First-principles data

LuTaSe4 (P2/c, no. 13), shear strain of +1.8% between the [001] and [010] directions; r2SCAN; computed VBM–CBM gap 0.78 eV
AgAl2Se4 (P-42m); HSE06; computed VBM–CBM gap 0.00 eV
Mo2AlCo5 (Amm2, no. 38); HSE06; computed VBM–CBM gap 0.00 eV
Zr4Ru2NiGa (R-3m, no. 166), ε = +1.6% along [0001], all other strain components zero; r2SCAN; computed VBM–CBM gap 0.00 eV